DFT results

1. intermetallic Sc2Rh4ZnSn (#166): GGA-PBEsol average DOS within approximately ±0.2 eV of the Fermi level 0.189 states/eV per atom, Hill shear modulus 81.83 GPa, VRH-averaged elastic modulus E 212.6 GPa, elastic stiffness constant C11 294.9 GPa, elastic stiffness constant C12 122.0 GPa, elastic stiffness constant C13 113.1 GPa
2. C2H4N2S2 (#14), at a pressure of 2 GPa: rVV10 (remark: doubtful) harmonic average of the effective mass of holes over crystal directions 2.267 mₑ
3. NbTaGe (I4/mmm): GGA-PBEsol E_f -0.36 eV per atom
4. S6Si5 (#12), uniaxially strained by +1.6% along [100]: AM05 average DOS within approximately ±0.4 eV of the Fermi level 0.302 states/eV per atom
5. titanium vanadium molybdenum oxide (TiVMo2O6) (#146), +2% [0001] uniaxial strain, lateral dimensions fixed: PBEsol+DMFT long-time d-shell moment in the paramagnet (maximum over sites) 1.553 Bohr magnetons, largest instantaneous d-electron local moment 2.147 Bohr magnetons
6. intermetallic Ti3IrCo2 (#164): TASK total magnetic moment per atom 0.44 μ_B/atom
7. ordered BaSn0.5Ge0.5O3 (#123), biaxially strained by +2.4% in the (001) plane: MACE-MPA-0 (machine-learned potential) elastic strain energy 11.63 meV atom⁻¹, mean in-plane stress (negative in compression) 5.410 GPa
8. sodium iridium sulfide (Na4IrS4) (#12): HSE (remark: not the ground state) E_f -0.73 eV per atom